Simulation summary

clean (111) surface of platinum, one impact of a neutral 6.8 eV Xe atom, incident at 45° from the normal, on a line that passes 0.88 Å from Pt at the top and 1.29 Å from Pt at the top, slab at 0 K, depths below the host's highest atom, negative above it by r²SCAN molecular dynamics (remark: one trajectory, not a mean) => gain in potential energy (at 362.4 fs) 1.22 eV
clean (100) surface of tungsten, one impact of a neutral 8 eV He atom, incident along the normal, on a line that passes 0.81 Å from W at the top and 1.67 Å from W 1.5 Å below the top, slab at 0 K, depths below the host's highest atom, negative above it by r²SCAN molecular dynamics (remark: one trajectory, not a mean) => gain in potential energy (at 0.7 fs) 0.02 eV, gain in potential energy (at 4 fs) 0.08 eV, gain in potential energy (at 7.3 fs) 0.23 eV, gain in potential energy (at 10.7 fs) 1.14 eV, gain in potential energy (at 14.6 fs) 5.77 eV, gain in potential energy (at 15.3 fs) 5.29 eV
adsorbate-free buckled-dimer Si(100)-p(2×2) surface, one impact of a neutral 25 eV He atom, incident along the normal, on a line that passes 1.79 Å from Si at the top and 0.84 Å from Si 1.4 Å below the top, slab at 0 K, depths below the host's highest atom, negative above it by r²SCAN molecular dynamics (remark: one trajectory, not a mean) => gain in potential energy (at 0.4 fs) 0.07 eV, gain in potential energy (at 2.3 fs) 0.27 eV, gain in potential energy (at 4.1 fs) 0.85 eV, gain in potential energy (at 6.1 fs) 2.07 eV, gain in potential energy (at 8.1 fs) 3.86 eV, gain in potential energy (at 10.1 fs) 7.06 eV